Computed values

Task: estimate the r2SCAN result for stannite-type CuInMn₂Se₄ (#121) ((001) plane strained biaxially by -2.25%).
Answer: magnetic moment 0.0 μB/atom

Q: What does r²SCAN+D3(BJ) give for Br₂ClIn (#1)?
A: The lowest zone-center optical phonon frequency (negative if imaginary) is 58.08 cm⁻¹.